Computed values

GaAl₂As₃ (gallium aluminum arsenide) [P3m1, #156] by DFT-r2SCAN (remark: without LO-TO splitting) => top zone-centre optical mode 378 cm-1
ordered Al₀.₇₅In₀.₂₅P [Amm2, #38], +2.25% strain along [100], no Poisson relaxation by DFT-PBE => strain energy per atom 4.687 meV atom⁻¹, axial stress under uniaxial loading (tensile positive) 3.002 GPa
MoS₂ (molybdenum sulfide), two-dimensional (2D) nanosheet by DFT-PBE => valence band maximum below the vacuum level 5.92 eV
CoFe [Cmmm], +2.25% uniaxial strain along [001], other dimensions held by SevenNet-l3i5 (machine-learned potential) => strain energy per atom 6.869 meV atom⁻¹, axial stress under uniaxial loading (tensile positive) 8.635 GPa
CsAu₃Se₂ (cesium gold selenide) [P3̄m1, #164], (101̄0)-plane biaxial strain: -0.75% by DFT-r2SCAN => computed Eg^dir 2.397 eV
CdZnSSe [P3m1] by RPBE+U (remark: without LO-TO splitting) => top zone-centre optical mode 252 cm-1
Ag-Cu-Sn compound AgCu₅Sn₂ [Amm2, #38] by LAK => density of states within about 0.2 eV of the Fermi energy 0.251 states/eV per atom
CrOF, two-dimensional (2D) nanosheet by DFT-PBEsol => lowest Γ-point phonon frequency excluding acoustic modes (imaginary reported as negative) 139.9 cm-1
Cd5Se2Te3 [I-4m2], at 2 GPa by DFT-PBEsol => mean atomic volume 30.7 A^3/atom
Ni₂LuB₂C [I4/mmm, #139] by DFT (LDA) (remark: doubtful: it includes the strain energy of another functional's geometry) => formation enthalpy -0.55 eV per atom
WC-type TaAs, (0001)-plane biaxial strain: -3% by PET-MAD-S 1.6 (machine-learned potential) => lowest Γ-point phonon frequency excluding acoustic modes (imaginary reported as negative) 244.1 cm-1
WVP₂Cl₂ [P6̄m2, #187] by DFT (LDA) (remark: doubtful: the k-mesh, or the interpolation on it, may be too coarse) => density of states within about 0.2 eV of the Fermi energy 0.694 states/eV per atom
Ca₂TiSnO₆ (calcium titanium tin oxide) [Fm3̄m, #225] by LAK (remark: without LO-TO splitting) => top zone-centre optical mode 891 cm-1
ordered Hf₀.₄Zr₀.₆O₂ [R3̄m, #166], at 10 GPa by DFT-PBE => direction-averaged hole mass mh (harmonic mean) 0.723 m₀
GeS, two-dimensional (2D) nanosheet, in-plane strain: -2.4%, biaxial by DFT-PBE => valence band maximum below the vacuum level 4.87 eV
ordered Mg₀.₅Zn₀.₅O [P3m1, #156], (112̄0)-plane biaxial strain: +3% by MACE-MPA-0 (machine-learned potential) => lowest Γ-point phonon frequency excluding acoustic modes (imaginary reported as negative) 122.6 cm-1